Calculated properties

Formula	Space group	Functional	Remark	Result
La3Pt2Cu2Ge4	Immm	r2SCAN	-	dip position in the reflection spectrum 410 nm; reflectivity at the dip wavelength 37 %
LiScPtSi	F-43m	r2SCAN	-	m_e* 1.50 mₑ
Sc3CuGe3	C2/m	r2SCAN	-	elastic modulus c11 191 GPa; elastic modulus c12 61.8 GPa; elastic modulus c13 43.8 GPa; elastic modulus c22 186 GPa; elastic modulus c23 71.7 GPa; elastic modulus c33 193 GPa
ordered SrMg0.8Zn0.2	P4/mmm	r2SCAN	-	mean Bader atomic volume of strontium 25.0 Å3; mean Bader atomic volume of magnesium 46.6 Å3; mean Bader atomic volume of zinc 41.5 Å3
Ta6W5Al	Immm	r2SCAN	-	width of the photon-energy range with hyperbolic dispersion 0.00 eV; average interband contribution to Im(ε) in the 800–2500 nm range 44
Bi2MgO5	Pbca	r2SCAN shifted to the HSE06 gap	-	refractive index along the a axis at 589 nm 2.45; refractive index at 589 nm for light polarized along b 2.55; n_c(589 nm) 2.43
GaSnBr3	R3c	r2SCAN+rVV10	-	hole eff. mass (ab plane) 0.96 mₑ; m_h* along c 5.4 mₑ
SrNiAl9	P6_3/mmc	r2SCAN	-	real permittivity ε′ at 633 nm -11; Im(ε) at 633 nm 38
Ca3Ga3Ge3O14	P321	r2SCAN	-	magnetization M 0.0 μB per atom
KGdSiS4	P21	r2SCAN+rVV10	-	critical temperature for antiferromagnetic order 0.12 K; MFA critical temperature T_c 1.3 K; paramagnetic Curie temperature θ_p -0.84 K
Zr(PO4)F	C2/c	r2SCAN	-	average Zr Bader charge 2.84 e; average P Bader charge 3.91 e; average O Bader charge -1.50 e; average F Bader charge -0.76 e
Sc2ZrN2	R-3m	r2SCAN	-	Fermi-level density of states 0.23 per eV per atom
Zr4NiSi	I422	r2SCAN	-	interband part of Im ε(ω) at a photon energy of 3 eV 12; interband part of Im ε(ω) at a photon energy of 5 eV 8.6
ScBeB14	Imma	r2SCAN	-	magnetization M 0.0 μB per atom
Ra2CuCl6	P2_1/c	r2SCAN+U+rVV10	-	mean Bader atomic volume of radium 29.7 Å3; mean Bader atomic volume of copper 11.0 Å3; mean Bader atomic volume of chlorine 31.2 Å3
Mg14NiBi	P-6m2	r2SCAN	-	nickel electric field gradient (V_zz) 0.80 ×10²¹ V/m²; asymmetry parameter of the electric field gradient at Ni 0.00; modulus of the nickel nuclear quadrupole coupling e²Qq/h 3.14 MHz; highest Ni NQR frequency 1.57 MHz; bismuth electric field gradient (V_zz) 12.3 ×10²¹ V/m²; asymmetry parameter of the electric field gradient at Bi 0.00
Ti3Rh4Au	R-3m	r2SCAN	-	maximum ρλ over the transport axes 23.4 ×10⁻¹⁶ Ω m²
PtCu3	Pm-3m	r2SCAN	-	cell volume per atom 12 Å^3/atom
CeCoSb2	P4/nmm	r2SCAN	-	interband part of Im ε(ω) at a photon energy of 3 eV 11; interband part of Im ε(ω) at a photon energy of 5 eV 8.0
RuIr3Ga4	I4/mmm	r2SCAN	-	cell volume per atom 14 Å^3/atom
Li3Ge2Cl7	Cmc2_1	r2SCAN shifted to the HSE06 gap	-	photon energy hν at the 1 per micron onset of direct absorption 4.48 eV; calculated excess of the optical onset over the energy gap 0.12 eV; photon energy hν at the 10 per micron onset of direct absorption 4.63 eV; coefficient of direct absorption for 589 nm light 0.00 per μm; ideal solar cell efficiency for a 0.5 μm thick absorber with direct absorption only 0.0 %
FeAl3Si2	I4cm	r2SCAN	-	iron electric field gradient (V_zz) -0.26 ×10²¹ V/m²; asymmetry parameter of the electric field gradient at Fe 0.00; silicon electric field gradient (V_zz) 1.32 ×10²¹ V/m²; asymmetry parameter of the electric field gradient at Si 0.64
LiSiB6	Cmce	r2SCAN	-	shear modulus 150 GPa; E 347 GPa; Poisson's ratio (μ) 0.16; crystal density 2.35 g/cm3; hydrostatic bulk modulus 168 GPa; A_U 0.23
Mg10Ag3Ga3	P-62m	r2SCAN	metallic, and in good metals electrons carry most of the heat	K/μ 1.62; v_l 4.81 km/s; shear sound velocity 2.80 km/s; average speed of sound 3.10 km/s; Debye temp. 341 K; amorphous limit of the lattice thermal conductivity 0.79 W m⁻¹ K⁻¹